{"formula": "α-GaN", "case": "substitutional Mn on the Ga site paired with substitutional F on the N site (Mn_Ga–F_N), net spin moment: 4 μB for charge 0, 5 μB for charge -1", "xc": "HISS", "remark": "one charge is never the lowest (negative U); may be a broken-symmetry spin state; it has rearranged away from the named sites; such barriers missed their lab check, and real ones can be far lower", "Eb,n (classical, CC diagram, q = 0 before capture) [eV]": 0.08, "Marcus electron-capture barrier, q = 0 [eV]": 0.08, "Marcus barrier for valence-band hole capture by the -1 charge state [eV]": 0.93}
{"formula": "first-order saddle point of the gas-phase ligand-exchange reaction IrCl₃ + SiH₃N(CH₃)₂ -> Ir(N(CH₃)₂)Cl₂ + SiH₃Cl", "case": "on the S = 0 spin surface", "xc": "ωB97X-D3(BJ)", "imaginary-mode wavenumber (magnitude) [cm-1]": 128, "Hirshfeld charge of the first reactant fragment [e]": -0.16}
{"formula": "short-circuited metal-insulator-metal stack of Rh(110), monoclinic P21/c HfO₂(001) and Rh(110)", "case": "8 cation planes thick, clamped to the polar phase's lattice, twofold axis a along the polar phase's long axis, fcc Rh strained to fit the film, abrupt single-domain model, at the wider of its two interfaces", "xc": "r2SCAN+rVV10", "remark": "not checked against measurements", "areal number density of film O to electrode Rh contacts [per nm²]": 8.9, "minimum d(O–Rh) across the interface (film O, electrode Rh) [Å]": 1.97, "interatomic distance averaged over O(film)···Rh(electrode) contacts [Å]": 2.13, "areal number density of film Hf to electrode Rh contacts [per nm²]": 21.7, "minimum d(Hf–Rh) across the interface (film Hf, electrode Rh) [Å]": 2.76, "interatomic distance averaged over Hf(film)···Rh(electrode) contacts [Å]": 3.26}
{"formula": "hydroxylated monoclinic HfO₂ (001) facet with 7.6 μ-OH groups per nm²", "case": "C atom (in C7H12HfNO; bonded to 3 H and N; one of 2 alike) of the adsorbed product of the step O-Hf(C5H5)(NMe2)2* + H2O → O-Hf(C5H5)(NMe2)(OH)* + HNMe2 (earlier: HfCp(NMe2)3 binds at O-H and loses NMe2 as HNMe2), at a coverage of 0.95/nm²", "xc": "r2SCAN+rVV10", "remark": "the product may have lower forms", "shortest C–H bond [Å]": 1.09, "distance from C to its farthest bonded H neighbor [Å]": 1.10, "internuclear distance of the carbon-nitrogen bond [Å]": 1.46, "vertical distance above the highest heavy atom of the adsorbate-free surface [Å]": 2.0}
{"formula": "Al₂Au", "sg": "Fm3̄m", "case": "substitutional Ge on the Au site (Ge_Au)", "xc": "r2SCAN", "remark": "not checked against measurements", "Ge impurity formation energy, referenced to bulk Ge and bulk Au [eV]": 1.33}
{"formula": "a single Sb adatom at a close-packed step of Nb(110)", "xc": "RPBE", "remark": "not checked against measurements; the slab's magnetism may be an artefact", "adsorption energy at the step foot, relative to the free atom (negative = bound) [eV]": -4.616}
{"formula": "a single Ta adatom on Al(111) under 1.5% of biaxial compression", "xc": "RPBE", "remark": "the same calculation in r2SCAN+rVV10 missed its lab check on metal adatoms", "adatom binding energy relative to the free atom (negative = bound) [eV]": -4.089}
{"formula": "F diffusion along the Σ7(321)[1̄11] STGB in fcc Ir", "xc": "RPBE", "remark": "the same calculation in r2SCAN missed its lab check", "E_seg relative to the most stable bulk Ir site (negative = bound) [eV]": -1.54}
{"formula": "β-Si₃N₄", "sg": "P6₃/m", "case": "substitutional Ge on the Si site paired with substitutional Ge on the Si site (Ge_Si–Ge_Si), charge -1, spin 1/2, about C1 symmetry, nucleus: Si with 4 N at 1.70 to 1.75 Å, 3.15 Å from the atom with the most spin", "xc": "PBEsol on HSE06 geometries", "remark": "this charge is never the stable one; the isotropic part lacks core polarization", "Si-29 contact hyperfine constant [MHz]": -24.2, "anisotropic HF interaction constant b for ²⁹Si (defined by A∥ = a + 2b) [MHz]": -0.92}
{"formula": "pristine Rh(111)", "case": "ordered monolayer of the amine C10H6F17N (R-NH2 → RNH2*, R = 1H,1H,2H,2H-perfluorodecyl), coverage 3.22 molecules nm⁻², 2 per surface cell", "xc": "rev-vdW-DF2", "remark": "this kind of calculation missed its lab check; such tilts were far too large", "average tail tilt angle from the surface normal [deg]": 40.5}
{"formula": "In-Ga-Zn oxide (amorphous, 3:1:1 metal atomic ratio)", "case": "In atom (bonded to 5 O; 3.17 Å from the defect) at interstitial H (charge -1; as a hydroxyl; nearest metals Zn at 2.6 Å, In at 2.9 Å, In at 2.9 Å, Ga at 3.0 Å and In at 3.1 Å)", "xc": "HSE06 on r2SCAN geometries", "remark": "such values missed their lab check, which had only other elements; a learned potential made the glass; it may ionize in a larger cell; metals trap two of the electrons, and in HSE06 such forms are almost never as stable as charge +1", "¹¹⁵In quadrupole coupling C_Q (eQV_zz/h) [MHz]": -251}
{"formula": "silanol-terminated SiO₂(101) in the α-cristobalite structure, αOH = 4.9 OH/nm² (single silanols only)", "case": "reaction O-GeMe3* + O3 → O-GeMe2(OOOMe)* (oxidant's insertion; following O-H* + GeMe4 → O-GeMe3* + CH4; the grafted Ge is bonded to one O of the surface), in-plane supercell area 1.63 nm²", "xc": "rev-vdW-DF2//r2SCAN+rVV10", "remark": "not checked against measurements", "E_ads before reaction (negative = bound) [eV]": -0.23, "E_rxn (product vs. separated reactants) [eV]": -2.24, "reaction energy ΔE, separated reactants → product, at the most favorable site found [eV]": -2.59}
{"formula": "fluorinated silicate glass (SiOF) containing 7 at.% F (Si₃₆F₈O₆₈ cell)", "case": "reaction Si-O + H2S → Si-SH + H-O of one molecule with one Si-O bond, for one representative 1.62 Å Si–O bond, attacked Si coordinated by 4 O, leaving O by 2 Si, Si–O–Si angle 142°", "xc": "PBE0-D3(BJ) on r2SCAN+rVV10 geometries", "remark": "barely checked against measurements; the glass is a bond-switching model; probably about 0.2 eV too low, to judge by coupled cluster on molecules", "barrier height ΔE‡ relative to the infinitely separated molecule and glass [eV]": 2.21, "reaction barrier measured from the molecule's most stable state beside the bond [eV]": 2.68}
{"formula": "h-BN", "case": "N-on-B antisite defect paired with substitutional Al on the B site (N_B–Al_B), q = +2, C1, experimental lattice constants", "xc": "r2SCAN", "average distance between the defect N atom and 2 neighboring N atoms [Å]": 1.324, "net integrated spin magnetization [μB]": 0}
{"formula": "In-Ga-Zn oxide (amorphous, 4:1:1 metal atomic ratio)", "case": "In atom (bonded to 6 O; 3.80 Å from the defect) at an O vacancy (charge 0; the missing O was bonded to 2 In, 1 Ga and 1 Zn; nearest metals Zn at 1.7 Å, Ga at 1.7 Å, In at 2.4 Å, In at 2.4 Å and Ga at 3.3 Å)", "xc": "r2SCAN", "remark": "not checked against measurements; a learned potential made the glass; with the core hole its sign may differ", "initial-state In 1s core-level shift (CLS) from the mean In binding energy in the defect-free film [eV]": 0.55, "initial-state contribution to the In 1s binding energy shift, referenced to the same atom with no defect present [eV]": 0.03}
{"formula": "(100)-oriented LiF surface", "case": "ligand transfer F* + SiI(CH3)3 → I* + SiF(CH3)3, which hands I to a top Li atom (originally bonded to 5 F), 1.18 nm² slab cell", "xc": "ωB97M-V//r2SCAN+rVV10", "remark": "not checked against measurements", "E_ads before reaction (negative = bound) [eV]": -0.35, "energy of reaction from the isolated reactants to the adsorbed products, without desorption [eV]": 0.04, "reaction energy from the separated reactants to the separated products, in the surface's lowest form found [eV]": -0.11}
{"formula": "bare wurtzite ZnO(101̄0) surface", "case": "surface O atom (bonded to 3 Zn, and to Ti of the adsorbate; 1.1 Å below the adsorbate-free surface's top heavy atom; one of 3 alike) beside the adsorbed product of the step TiCl3* → TiCl2* + Cl* (earlier: TiCl4 dissociates at its bond to Cl), at a coverage of 0.75/nm²", "xc": "r2SCAN+rVV10", "remark": "the product may have lower forms", "shortest O–Zn bond [Å]": 1.97, "distance from O to its farthest bonded Zn neighbor [Å]": 2.11, "length of the O-Ti bond to the adsorbed species [Å]": 1.93}
{"formula": "Al(CH3CH(CH2)CH3)3 adsorbed on Al/Sc-terminated Al3Sc(111) precovered with 2.5 (Cp) per nm²", "case": "slab cell with a surface area of 2.03 nm²", "xc": "rev-vdW-DF2", "Bader net charge Q_ads [e]": -0.11, "work-function difference between the surface with and without the adsorbate [eV]": -0.08, "highest harmonic wavenumber of the adsorbate [cm-1]": 3000}
{"formula": "α-Al₂O₃", "case": "O vacancy defect paired with substitutional La on the Al site (Vac_O–La_Al), charge -1, spin 1/2, about C1 symmetry, nucleus: O with 3 Al at 1.79 to 1.90 Å and 1 La at 2.45 Å, 2.45 Å from the atom with the most spin", "xc": "HSE06", "isotropic hyperfine interaction with the oxygen-17 nucleus [MHz]": -32.6, "uniaxial hyperfine constant b of the oxygen-17 nucleus (A∥ = a + 2b) [MHz]": -5.31, "electric quadrupole interaction constant eQV_zz/h of O-17 [MHz]": 2.83, "EFG asymmetry (Vxx − Vyy)/Vzz": 0.44, "net spin within the atom's Voronoi cell [electrons]": 0.049, "s-orbital spin population in the atom's PAW sphere [electrons]": 0.003}
{"formula": "gas-phase abstraction by CH₃ from Sb(N(CH₃)₂)3, giving Sb(CH₃NCH₂)(N(CH₃)₂)2 + CH₄", "xc": "ωB97X-D3(BJ)", "length of the first reactant's carbon–hydrogen bond undergoing reaction [Å]": 1.11, "C-H Mayer BO (reacting bond, reactant 1)": 0.95, "Hirshfeld charge of Sb in the first reactant [e]": 0.45, "Hirshfeld charge q(C) at the first reactant's reaction site [e]": -0.08}
{"formula": "InAs", "sg": "F-43m", "case": "under a constant hydrostatic tension of 2 GPa, in tension along [100], other stresses relaxed, stress and strain counted from the hydrostatic state", "xc": "RPBE", "remark": "not checked against measurements", "theoretical tensile strength, taken at the first true-stress peak [GPa]": 9.97, "engineering tensile strain at peak stress [%]": 35}
{"formula": "CH₃ adsorbed on the PF₃-precovered (2.9 nm⁻²), Al/Ir-terminated IrAl(110) surface", "case": "slab cell with a surface area of 1.02 nm²", "xc": "rev-vdW-DF2", "Bader net charge Q_ads [e]": -0.18, "work-function difference between the surface with and without the adsorbate [eV]": -0.07, "highest harmonic wavenumber of the adsorbate [cm-1]": 3035}
{"formula": "Ga-for-As substitution near the interface of pseudomorphic Al₀.₂₅Ga₀.₇₅As on GaAs(001)", "case": "GaAs side of interface 1, depth 0.9 Å, 4 Ga first neighbours", "xc": "HSE06", "remark": "one site in one model; one charge is only metastable; not converged with the cell's size; this method missed its lab check", "(+2/+1) charge transition level above the VBM of GaAs [eV]": -0.24, "(+2/+1) charge transition level below the CBM of GaAs [eV]": 1.48, "(+2/+1) charge transition level above the VBM of Al₀.₂₅Ga₀.₇₅As [eV]": -0.10, "(+2/+1) charge transition level below the CBM of Al₀.₂₅Ga₀.₇₅As [eV]": 1.67}
{"formula": "bare (110)-oriented surface of rutile-structured TiO₂", "case": "C atom (in C5H7O2; bonded to H and 2 C) of reacted acetylacetone (enol) (split into C5H7O2 (on Ti) and H (on O)), at a coverage of 0.87/nm²", "xc": "r2SCAN+rVV10", "remark": "other products may be lower", "internuclear distance of the carbon-hydrogen bond [Å]": 1.08, "length of the C–C bond [Å]": 1.40, "vertical distance above the highest heavy atom of the adsorbate-free surface [Å]": 2.2}